Computed values

r2SCAN+rVV10 predicts that the reaction [C5H7O2]* + Zr(NMe2)4 → NMe2* + [C5H7O2]Zr(NMe2)3* (Zr(NMe2)4 = tetrakis(dimethylamido)zirconium) at a full inhibitor layer of acetylacetone (enol) (bound by Hacac → C5H7O2* + ½ H2; 3.4 per nm²), less one molecule per cell, on bare (100) face of TiN (1.78 nm² cell) has a length of the reacting Zr–O bond in the transition-state structure of 2.23 Å, a length of the reacting N–Ti bond in the transition-state structure of 2.01 Å and a length of the reacting Zr–N bond in the transition-state structure of 2.97 Å.